{"formula": "Cs2Pt3Se4", "sg": "Fmmm", "xc": "DFT-PBEsol", "computed largest E_g near the Fermi energy [eV]": 1.212, "computed energy of the lowest unoccupied state relative to the highest occupied state [eV]": 1.212}